DFT results

| Crystal | Functional | Remark | Result |
|---|---|---|---|
| P63/mmc Mg(0001) on Fm-3m Be2C(111) | r2SCAN+rVV10 | this method failed a lab check: work of separation | work of separation 1.09 J/m² |
| I41/amd BaCu2O2(001) on Fd-3m Si(100), fit 2 | r2SCAN+rVV10 | - | work of separation 2.13 J/m²; shortest distance across 1.65 Å; interface dipole -2.68 eV |